{"compound": "CoCuRu2", "space_group": "P-6m2", "system": "neutral antisite Ru on the Cu sublattice, 36-atom cell, from the pure elements", "method": "PBEsol", "defect formation enthalpy ΔH_f [eV]": -0.2}
{"compound": "CdCsKO4Pb", "space_group": "P2/m", "method": "mBEEF", "electron effective mass [m_e]": 0.40}
{"compound": "Ag2HPS4", "space_group": "P1", "system": "Si replacing P, 1 in 4", "method": "AM05", "calculated largest spacing between adjacent energy levels near the Fermi level [eV]": 1.821, "calculated gap between the highest occupied and lowest unoccupied levels [eV]": 0.000}
{"compound": "Ag4AuIn7", "space_group": "Amm2", "system": "neutral B at an interstitial site, 24-atom cell", "method": "PBEsol", "DOS within ~0.4 eV of E_F [states/eV per atom]": 0.346}
{"compound": "IrSiTa", "space_group": "F-43m", "system": "Os replacing Ir, 1 in 16", "method": "r2SCAN+SOC", "substitutional energy [eV]": 1.7}
{"compound": "TiGa2", "system": "(001) film, about 12 Å thick, with In for the outermost Ga", "method": "HSE06", "calculated energy gap [eV]": 0.0}
{"compound": "Au7Ge2In (100) surface", "space_group": "I4/mmm", "system": "6.5 Å film", "method": "r2SCAN", "remark": "doubtful: the cell's symmetry or starting geometry may have kept it from a lower structure", "E_surf [J/m2]": 0.7}
{"compound": "D022 MoNi3", "space_group": "I4/mmm", "system": "neutral Mo monovacancy, 36-atom cell, Mo-rich", "method": "LDA", "remark": "doubtful: it includes the strain energy of another functional's geometry", "defect formation enthalpy ΔH_f [eV]": 2.3}
{"compound": "Pt6TaV", "space_group": "P4/mmm", "system": "Hf replacing vanadium, 1 in 4", "method": "N12", "remark": "doubtful: it includes the strain energy of another functional's geometry", "substitutional energy [eV]": -2.5}
{"compound": "Ta2Si (ditantalum silicide)", "space_group": "I4/mcm", "method": "LDA", "DOS within ~0.4 eV of E_F [states/eV per atom]": 0.606}
{"compound": "Al4CdGaInLa", "space_group": "P4mm", "method": "PBEsol", "remark": "doubtful: the cell and its end members may not have kept one structure", "energy of mixing ΔE_mix (reference states: LaCdGa2Al4 and LaCdIn2Al4, both in space group P4/mmm) [meV/atom]": 3.136}
{"compound": "Na3SbO4", "space_group": "P4122", "method": "HSE06", "electron effective mass [m_e]": 0.39}
{"compound": "Ag7Pd2", "space_group": "P-31m", "method": "EAM (force field)", "volume per atom [Å^3/atom]": 16}
{"compound": "MgTeO4", "space_group": "F-43m", "method": "SevenNet-l3i5 (machine-learned potential)", "volume per atom [Å^3/atom]": 27}
{"compound": "Ge2Rh2U", "space_group": "P4/nmm", "method": "rVV10", "remark": "not the ground state", "net spin moment [μB per atom]": 0.4}
{"compound": "BiK4Na2P", "space_group": "Amm2", "method": "PBEsol", "volume per atom [Å^3/atom]": 34}